Computed values

At the transition-state theory with Eckart tunneling on PBE0-D3(BJ)//ωB97X-D3(BJ) level, the gas-phase ligand exchange Rh(Me-amd)(CO)2 + Zn(C2H5)2 → Rh(C2H5)(CO)2 + Zn(Me-amd)(C2H5) (Me-amd: N,N'-dimethylacetamidinate) (remark: not checked against measurements; overstated, as the saddle lies below the reactants) shows a base-10 logarithm of the limiting high-pressure rate constant k$_{∞}$ in cm³ molecule⁻¹ s⁻¹ at 100 °C of -16.7, a base-10 logarithm of the limiting high-pressure rate constant k$_{∞}$ in cm³ molecule⁻¹ s⁻¹ at 200 °C of -16.7, a base-10 logarithm of the limiting high-pressure rate constant k$_{∞}$ in cm³ molecule⁻¹ s⁻¹ at 300 °C of -16.6 and a base-10 logarithm of the limiting high-pressure rate constant k$_{∞}$ in cm³ molecule⁻¹ s⁻¹ at 400 °C of -16.5.
At the transition-state theory with Eckart tunneling on r2SCAN-D4//ωB97X-D3(BJ) level, TaBr$_{5}$ + HN(CH$_{3}$)$_{2}$ → Ta(N(CH$_{3}$)$_{2}$)Br$_{4}$ + HBr (protonolysis, gas phase) (remark: the same calculation in ωB97M-V missed its lab check on rates; part of the path wasn't followed, so the barrier may be higher) shows a base-10 logarithm of the limiting high-pressure rate constant k$_{∞}$ in cm³ molecule⁻¹ s⁻¹ at 100 °C of -19.4, a base-10 logarithm of the limiting high-pressure rate constant k$_{∞}$ in cm³ molecule⁻¹ s⁻¹ at 200 °C of -18.6, a base-10 logarithm of the limiting high-pressure rate constant k$_{∞}$ in cm³ molecule⁻¹ s⁻¹ at 300 °C of -18.0 and a base-10 logarithm of the limiting high-pressure rate constant k$_{∞}$ in cm³ molecule⁻¹ s⁻¹ at 400 °C of -17.6.
At the transition-state theory with Eckart tunneling on r2SCAN-D4//ωB97X-D3(BJ) level, the gas-phase oxidative-addition pathway from IrH(CO)$_{3}$ + Si$_{2}$H$_{6}$ to IrH(SiH$_{3}$)$_{2}$(CO)$_{3}$ (remark: the same calculation in ωB97M-V missed its lab check on rates; may be far slower at low pressure) shows a base-10 logarithm of the limiting high-pressure rate constant k$_{∞}$ in cm³ molecule⁻¹ s⁻¹ at 100 °C of -15.8, a base-10 logarithm of the limiting high-pressure rate constant k$_{∞}$ in cm³ molecule⁻¹ s⁻¹ at 200 °C of -15.5, a base-10 logarithm of the limiting high-pressure rate constant k$_{∞}$ in cm³ molecule⁻¹ s⁻¹ at 300 °C of -15.4 and a base-10 logarithm of the limiting high-pressure rate constant k$_{∞}$ in cm³ molecule⁻¹ s⁻¹ at 400 °C of -15.2.
At the transition-state theory with Eckart tunneling on ωB97M-V//ωB97X-D3(BJ) level, the gas-phase protolysis WF6 + HBr → WBrF5 + HF (remark: this method missed its lab check on rates; part of the path wasn't followed, so the barrier may be higher) shows a base-10 logarithm of the limiting high-pressure rate constant k$_{∞}$ in cm³ molecule⁻¹ s⁻¹ at 100 °C of -28.8, a base-10 logarithm of the limiting high-pressure rate constant k$_{∞}$ in cm³ molecule⁻¹ s⁻¹ at 200 °C of -25.4, a base-10 logarithm of the limiting high-pressure rate constant k$_{∞}$ in cm³ molecule⁻¹ s⁻¹ at 300 °C of -23.1 and a base-10 logarithm of the limiting high-pressure rate constant k$_{∞}$ in cm³ molecule⁻¹ s⁻¹ at 400 °C of -21.5.
According to transition-state theory with Eckart tunneling on CCSD(T)//ωB97X-D3(BJ), the gas-phase reaction BBr$_{2}$NH$_{2}$ + NH$_{3}$ → BBr(NH$_{2}$)$_{2}$ + HBr (remark: the same calculation in ωB97M-V missed its lab check on rates; its basis overbinds saddles with such heavy atoms, so the barrier is probably too low) has a base-10 logarithm of the limiting high-pressure rate constant k$_{∞}$ in cm³ molecule⁻¹ s⁻¹ at 100 °C of -16.6, a base-10 logarithm of the limiting high-pressure rate constant k$_{∞}$ in cm³ molecule⁻¹ s⁻¹ at 200 °C of -15.9, a base-10 logarithm of the limiting high-pressure rate constant k$_{∞}$ in cm³ molecule⁻¹ s⁻¹ at 300 °C of -15.4 and a base-10 logarithm of the limiting high-pressure rate constant k$_{∞}$ in cm³ molecule⁻¹ s⁻¹ at 400 °C of -15.0.
According to transition-state theory with Eckart tunneling on r2SCAN-D4//ωB97X-D3(BJ), the gas-phase ligand exchange SiH3N(CH3)2 + BBr3 → SiH2BrN(CH3)2 + BHBr2 (remark: not checked against measurements) has a base-10 logarithm of the limiting high-pressure rate constant k$_{∞}$ in cm³ molecule⁻¹ s⁻¹ at 100 °C of -19.1, a base-10 logarithm of the limiting high-pressure rate constant k$_{∞}$ in cm³ molecule⁻¹ s⁻¹ at 200 °C of -18.4, a base-10 logarithm of the limiting high-pressure rate constant k$_{∞}$ in cm³ molecule⁻¹ s⁻¹ at 300 °C of -17.9 and a base-10 logarithm of the limiting high-pressure rate constant k$_{∞}$ in cm³ molecule⁻¹ s⁻¹ at 400 °C of -17.5.
At the transition-state theory with Eckart tunneling on r2SCAN-D4//ωB97X-D3(BJ) level, the gas-phase abstraction Ru(CH2CHCH2)2(cod) + H → Ru(cyclo[CH2CH2CHCHCH2CHCHCH])(CH2CHCH2)2 + H2 (cod: 1,5-cyclooctadiene) (remark: not checked against measurements) shows a base-10 logarithm of the limiting high-pressure rate constant k$_{∞}$ in cm³ molecule⁻¹ s⁻¹ at 100 °C of -9.0, a base-10 logarithm of the limiting high-pressure rate constant k$_{∞}$ in cm³ molecule⁻¹ s⁻¹ at 200 °C of -9.2, a base-10 logarithm of the limiting high-pressure rate constant k$_{∞}$ in cm³ molecule⁻¹ s⁻¹ at 300 °C of -9.3 and a base-10 logarithm of the limiting high-pressure rate constant k$_{∞}$ in cm³ molecule⁻¹ s⁻¹ at 400 °C of -9.4.
According to transition-state theory with Eckart tunneling on PW6B95-D3(BJ)//ωB97X-D3(BJ), the gas-phase ligand exchange Ti(CH3)2Cp2 + AlH3 → TiH(CH3)2Cp + AlH2Cp (remark: not checked against measurements) has a base-10 logarithm of the limiting high-pressure rate constant k$_{∞}$ in cm³ molecule⁻¹ s⁻¹ at 100 °C of -18.4, a base-10 logarithm of the limiting high-pressure rate constant k$_{∞}$ in cm³ molecule⁻¹ s⁻¹ at 200 °C of -17.1, a base-10 logarithm of the limiting high-pressure rate constant k$_{∞}$ in cm³ molecule⁻¹ s⁻¹ at 300 °C of -16.5 and a base-10 logarithm of the limiting high-pressure rate constant k$_{∞}$ in cm³ molecule⁻¹ s⁻¹ at 400 °C of -16.1.
At the transition-state theory with Eckart tunneling on r2SCAN-D4//ωB97X-D3(BJ) level, the gas-phase reaction Ru(C2H5)Cp(CO)2 + SiCl(OSiH3)3 → Ru(C2H5)Cl(CO)2 + Si(OSiH3)3(cyclo[CHCHCHCHCH]) (second reactant: a molecular model of a chloride; surface modeled: silica) (remark: not checked against measurements) shows a base-10 logarithm of the limiting high-pressure rate constant k$_{∞}$ in cm³ molecule⁻¹ s⁻¹ at 100 °C of -47.5, a base-10 logarithm of the limiting high-pressure rate constant k$_{∞}$ in cm³ molecule⁻¹ s⁻¹ at 200 °C of -41.2, a base-10 logarithm of the limiting high-pressure rate constant k$_{∞}$ in cm³ molecule⁻¹ s⁻¹ at 300 °C of -37.1 and a base-10 logarithm of the limiting high-pressure rate constant k$_{∞}$ in cm³ molecule⁻¹ s⁻¹ at 400 °C of -34.1.
At the transition-state theory with Eckart tunneling on ωB97M-V//ωB97X-D3(BJ) level, the gas-phase reaction BHCl$_{2}$ + H$_{2}$ → BH$_{2}$Cl + HCl (remark: this method missed its lab check on rates) shows a base-10 logarithm of the limiting high-pressure rate constant k$_{∞}$ in cm³ molecule⁻¹ s⁻¹ at 100 °C of -31.9, a base-10 logarithm of the limiting high-pressure rate constant k$_{∞}$ in cm³ molecule⁻¹ s⁻¹ at 200 °C of -27.6, a base-10 logarithm of the limiting high-pressure rate constant k$_{∞}$ in cm³ molecule⁻¹ s⁻¹ at 300 °C of -24.8 and a base-10 logarithm of the limiting high-pressure rate constant k$_{∞}$ in cm³ molecule⁻¹ s⁻¹ at 400 °C of -22.8.
According to transition-state theory with Eckart tunneling on PW6B95-D3(BJ)//ωB97X-D3(BJ), the gas-phase abstraction Rh(EtCp)(chd) + OH → Rh(cyclo[C(CH2CH2)CHCHCHCH])(chd) + H2O (chd: 1,3-cyclohexadiene) (remark: not checked against measurements; overstated, as the saddle lies below the reactants) has a base-10 logarithm of the limiting high-pressure rate constant k$_{∞}$ in cm³ molecule⁻¹ s⁻¹ at 100 °C of -11.4, a base-10 logarithm of the limiting high-pressure rate constant k$_{∞}$ in cm³ molecule⁻¹ s⁻¹ at 200 °C of -11.8, a base-10 logarithm of the limiting high-pressure rate constant k$_{∞}$ in cm³ molecule⁻¹ s⁻¹ at 300 °C of -12.1 and a base-10 logarithm of the limiting high-pressure rate constant k$_{∞}$ in cm³ molecule⁻¹ s⁻¹ at 400 °C of -12.2.
At the transition-state theory with Eckart tunneling on PW6B95-D3(BJ)//ωB97X-D3(BJ) level, the exchange reaction Ga(C$_{2}$H$_{5}$)$_{3}$(g) + SiCl(CH$_{3}$)$_{3}$(g) → Ga(C$_{2}$H$_{5}$)$_{2}$Cl(g) + Si(CH$_{2}$CH$_{3}$)(CH$_{3}$)$_{3}$(g) (remark: not checked against measurements) shows a base-10 logarithm of the limiting high-pressure rate constant k$_{∞}$ in cm³ molecule⁻¹ s⁻¹ at 100 °C of -31.2, a base-10 logarithm of the limiting high-pressure rate constant k$_{∞}$ in cm³ molecule⁻¹ s⁻¹ at 200 °C of -28.0, a base-10 logarithm of the limiting high-pressure rate constant k$_{∞}$ in cm³ molecule⁻¹ s⁻¹ at 300 °C of -26.0 and a base-10 logarithm of the limiting high-pressure rate constant k$_{∞}$ in cm³ molecule⁻¹ s⁻¹ at 400 °C of -24.5.
According to transition-state theory with Eckart tunneling on CCSD(T)//ωB97X-D3(BJ), the protonolysis reaction W(OH)2Cl3(g) + H2O(g) → W(OH)3Cl2(g) + HCl(g) (remark: the same calculation in ωB97M-V missed its lab check on rates; strong spin-orbit coupling is left out; its basis overbinds saddles with such heavy atoms, so the barrier is probably too low) has a base-10 logarithm of the limiting high-pressure rate constant k$_{∞}$ in cm³ molecule⁻¹ s⁻¹ at 100 °C of -15.3, a base-10 logarithm of the limiting high-pressure rate constant k$_{∞}$ in cm³ molecule⁻¹ s⁻¹ at 200 °C of -15.0, a base-10 logarithm of the limiting high-pressure rate constant k$_{∞}$ in cm³ molecule⁻¹ s⁻¹ at 300 °C of -14.8 and a base-10 logarithm of the limiting high-pressure rate constant k$_{∞}$ in cm³ molecule⁻¹ s⁻¹ at 400 °C of -14.6.
At the transition-state theory with Eckart tunneling on r2SCAN-D4//ωB97X-D3(BJ) level, the gas-phase oxidative addition Ir(EtCp)(CO) + H2O → IrH(EtCp)(OH)(CO) (remark: the same calculation in ωB97M-V missed its lab check on rates; needs a change of spin, so may be far slower; another path, which needs no crossing of spins, may set the rate; overstated, as the saddle lies below the reactants; may be far slower at low pressure; strong spin-orbit coupling is left out) shows a log10 k (k in cm³ molecule⁻¹ s⁻¹, 100 °C, singlet path, high-pressure limit) of -9.7, a log10 k (k in cm³ molecule⁻¹ s⁻¹, 200 °C, singlet path, high-pressure limit) of -10.6, a log10 k (k in cm³ molecule⁻¹ s⁻¹, 300 °C, singlet path, high-pressure limit) of -11.2 and a log10 k (k in cm³ molecule⁻¹ s⁻¹, 400 °C, singlet path, high-pressure limit) of -11.7.
According to transition-state theory with Eckart tunneling on PBE0-D3(BJ)//ωB97X-D3(BJ), the gas-phase protolysis Pt(acac)2 + CH3CH(CH3)OH → Pt(CH3CH(CH3)O)(acac) + Hacac (Hacac: acetylacetone (enol), acac: acetylacetonate) (remark: the same calculation in ωB97M-V missed its lab check on rates) has a base-10 logarithm of the limiting high-pressure rate constant k$_{∞}$ in cm³ molecule⁻¹ s⁻¹ at 100 °C of -29.9, a base-10 logarithm of the limiting high-pressure rate constant k$_{∞}$ in cm³ molecule⁻¹ s⁻¹ at 200 °C of -26.5, a base-10 logarithm of the limiting high-pressure rate constant k$_{∞}$ in cm³ molecule⁻¹ s⁻¹ at 300 °C of -24.5 and a base-10 logarithm of the limiting high-pressure rate constant k$_{∞}$ in cm³ molecule⁻¹ s⁻¹ at 400 °C of -23.1.
According to transition-state theory with Eckart tunneling on CCSD(T)//ωB97X-D3(BJ), the oxidative addition reaction PtCl2(CO) + PH3 → PtH(PH2)Cl2(CO) in the gas phase (remark: the same calculation in ωB97M-V missed its lab check on rates; in ωB97M-V at 300 °C it's limited by collisions, so only an upper bound; overstated, as the saddle lies below the reactants; may be far slower at low pressure; the pair may be trapped as a complex; its basis overbinds saddles with such heavy atoms, so the barrier is probably too low) has a base-10 logarithm of the limiting high-pressure rate constant k$_{∞}$ in cm³ molecule⁻¹ s⁻¹ at 100 °C of -9.4, a base-10 logarithm of the limiting high-pressure rate constant k$_{∞}$ in cm³ molecule⁻¹ s⁻¹ at 200 °C of -9.3, a base-10 logarithm of the limiting high-pressure rate constant k$_{∞}$ in cm³ molecule⁻¹ s⁻¹ at 300 °C of -9.3 and a base-10 logarithm of the limiting high-pressure rate constant k$_{∞}$ in cm³ molecule⁻¹ s⁻¹ at 400 °C of -9.3.